Task: estimate the PBEsol result for Nb2YK2CsO8 (space group P-3m1).
Answer: calculated band gap 4.37 eV

Q: What does AM05 give for RuIr3 (space group Fmmm)?
A: The calculated band gap is 0.00 eV.

Task: estimate the r²SCAN result for WMo4Ta (space group Amm2).
Answer: calculated band gap 0.00 eV

Q: What does HSE06 give for SnMo4PN2 (space group P-6m2) (at the lattice parameters of Ti4SnPN2)?
A: The calculated band gap is 0.00 eV.

Task: estimate the r²SCAN result for Ga2InAl3As2P4 (space group C2).
Answer: calculated band gap 1.80 eV

Q: What does HSE06 give for InAlN2 (space group P3m1)?
A: The calculated band gap is 2.09 eV.
Measurements on Al0.5In0.5N (alloy, wurtzite, P63mc) find an optical gap of 2.56 eV (film, sputtered on sapphire, degenerate n-type 10^20-10^21 cm-3, Burstein-Moss shifted).

Q: What does HSE06 give for Ga2SbB2P5 (space group Cm) (at the lattice parameters of Ga2AlB2P5)?
A: The calculated band gap is 0.00 eV.

Q: What does HSE06 give for ordered Sn0.5Ge0.25Si0.25 (space group P-4m2) (under 4 GPa pressure)?
A: The calculated band gap is 0.76 eV.

Task: estimate the HSE06 result for SnCuLaS3 (space group P2_1/m) (+1% equibiaxial strain in (001)).
Answer: calculated band gap 1.97 eV

Q: What does HSE06 give for La2PTe (space group P4/mmm) (at the lattice parameters of La2AsTe)?
A: The calculated band gap is 0.00 eV.

Q: What does r²SCAN give for WCr2O8 (space group P-3m1)?
A: The calculated band gap is 0.00 eV.

Q: What does HSE06+D3 give for ZrHf2S3Se3 (space group P3m1) (under 2 GPa pressure)?
A: The calculated band gap is 0.83 eV.

Task: estimate the HSE06 result for TaTiCSi (space group Pmm2) (at the lattice parameters of TiVCSi).
Answer: calculated band gap 0.00 eV

Task: estimate the r²SCAN+SOC result for Ir2TiHfY (space group F222).
Answer: calculated band gap 0.00 eV

Task: estimate the DD-r²SCANH result for wurtzite GaN (sheared by +1.5% between the [0001] and [1-100] axes).
Answer: calculated band gap 3.51 eV
In experiments on unstrained GaN (P63mc), the band gap is 3.45 eV (298 K, direct).

Q: What does r²SCAN give for SnGaV4C2 (space group P-6m2)?
A: The calculated band gap is 0.00 eV.

Q: What does HSE06 give for BeCd3S2Se2 (space group R3m) (+1% biaxial strain in the (10-10) plane)?
A: The calculated band gap is 1.71 eV.

Q: What does HISS give for MgZn3S2Te2 (space group Amm2)?
A: The calculated band gap is 2.31 eV.

Task: estimate the HSE06 result for MoTa2Nb (space group Fm-3m).
Answer: calculated band gap 0.00 eV

Task: estimate the PBEsol+DMFT result for Rh3Ca2As (space group R-3m) (+0.5% equibiaxial strain in (0001)).
Answer: calculated band gap 0.00 eV

Q: What does r²SCAN+D3(BJ) give for InSeH (space group P1)?
A: The calculated band gap is 1.89 eV.

Task: estimate the HSE06 result for Au3Rb2KCs3Cl3 (space group Cm).
Answer: calculated band gap 3.35 eV

Task: estimate the HSE03+SOC result for In4NAs3 (space group Pmm2) (on the lattice of In4NP3).
Answer: calculated band gap 0.00 eV

Task: estimate the PBEsol result for Zn2Ge2PAs3 (space group C2).
Answer: calculated band gap 0.46 eV